At the WC level, a neutral Ti vacancy in Sc2AgTiN4 [P-6m2] (32-atom cell, from the pure elements) (remark: doubtful: it includes the strain energy of another functional's geometry) shows a formation energy of 7.86 eV. According to DFT (r2SCAN), a neutral Te vacancy (site 3 of 4) in Cd3Zn3Se2Te4 [P3m1] (36-atom cell, from the pure elements) (remark: doubtful: it includes the strain energy of another functional's geometry) has a formation energy of 3.27 eV. At the SevenNet-l3i5 (machine-learned potential) level, As_Al (q = 0) (next to 1 As and 3 P) in ordered AlP0.5As0.5 [#156] (pure-element reservoirs, 32-atom supercell) shows a formation energy of 1.80 eV. At the DFT-PBE level, Mg_Zn (q = 0) in ordered Mg0.5Zn0.5O [#166] (pure-element reservoirs, 28-atom supercell) shows a formation energy of -2.90 eV. At the DFT-PBE level, a neutral Ti-on-Ir antisite (site 2 of 2) in TiRuIr2O8 [Cmm2] (24-atom cell, from the pure elements) shows a formation energy of -6.41 eV. According to DFT (r2SCAN), V_Li (q = 0) (site 1 of 3) in Li5TaO5 [#12] (pure-element reservoirs, 33-atom supercell) (remark: doubtful: it includes the strain energy of another functional's geometry) has a formation energy of 5.06 eV. At the PET-OMat-S (machine-learned potential) level, V_Lu (q = 0) in Lu2CdS4 [#227] (pure-element reservoirs, 28-atom supercell) shows a formation energy of 9.07 eV. According to DFT (r2SCAN), Zn_Mg (q = 0) (site 1 of 2) in Mg2Zn5O7 [#160] (pure-element reservoirs, 42-atom supercell) has a formation energy of 2.37 eV. According to DFT-PBE, V_Si (q = 0) (next to 3 Nb, 4 Sc and 2 Si) in ScNbSi2 [#26] (pure-element reservoirs, 32-atom supercell) has a formation energy of 2.49 eV. According to MACE-MPA-0 (machine-learned potential), V_Ga (q = 0) (site 1 of 2) in ordered In0.6Ga0.4P0.2As0.8 [#8] (pure-element reservoirs, 30-atom supercell) has a formation energy of 2.32 eV. According to DFT (r2SCAN), a neutral Ag vacancy in hexagonal Ag2O [P-3m1] (27-atom cell, O-rich) has a formation energy of 1.47 eV. According to WC, O_i (q = 0) in Sn2GeSeTe2 [#156] (pure-element reservoirs, 24-atom supercell) (remark: doubtful: it includes the strain energy of another functional's geometry) has a formation energy of -0.86 eV. According to PET-OMat-S (machine-learned potential), neutral antisite vanadium on the Si sublattice (next to 2 Nb, 5 Si and 3 V) in Nb2VSi6 [#21] (pure-element reservoirs, 36-atom supercell) has a formation energy of 1.17 eV. At the DFT-PBEsol level, V_Al (q = 0) (site 1 of 2) in dhcp Al (pure-element reservoirs, 36-atom supercell) (remark: doubtful) shows a formation energy of 0.77 eV. At the RPBE level, a neutral Cd vacancy (next to 4 Te) in Cd3SeTe2 [P63mc] (36-atom cell, from the pure elements) (remark: doubtful: it includes the strain energy of another functional's geometry) shows a formation energy of 2.15 eV. At the PET-OMAD-S (machine-learned potential) level, Si_Ge (q = 0) in ordered Ge1.5Si1.5N4 [#174] (pure-element reservoirs, 28-atom supercell) shows a formation energy of -2.43 eV. According to rev-vdW-DF2, V_Sr (q = 0) in SrGa2 [#191] (24-atom cell, Ga-rich growth conditions) (remark: doubtful: it includes the strain energy of another functional's geometry) has a formation energy of 1.66 eV. According to rev-vdW-DF2, V_S (q = 0) (next to 2 Pt and 1 S) in PtPdSe2S2 [#2] (pure-element reservoirs, 24-atom supercell) has a formation energy of 2.99 eV. At the LAK level, V_Ir (q = 0) in FeIrMn2 [#225] (pure-element reservoirs, 32-atom supercell) (remark: doubtful: it includes the strain energy of another functional's geometry) shows a formation energy of 1.90 eV. At the PBE+D3(BJ) level, V_S (q = 0) (site 1 of 5) in ordered WS1.25Se0.75 [#156] (pure-element reservoirs, 36-atom supercell) shows a formation energy of 3.58 eV. According to DFT (LDA), V_S (q = 0) (site 1 of 2) in Cd3S2Se [#156] (pure-element reservoirs, 54-atom supercell) (remark: doubtful: it includes the strain energy of another functional's geometry) has a formation energy of 4.11 eV. At the MACE-MPA-0+D3(BJ) (machine-learned potential) level, V_Hg (q = 0) in Hg2SiO4 [#70] (pure-element reservoirs, 28-atom supercell) shows a formation energy of 2.98 eV. At the DFT-PBEsol level, V_Zr (q = 0) (6-fold site) in Zr4Ru2N [#227] (pure-element reservoirs, 28-atom supercell) shows a formation energy of 3.10 eV. At the DFT-PBE level, a neutral Cu interstitial in SnC [P63mc] (32-atom cell, C-rich) shows a formation energy of 3.59 eV.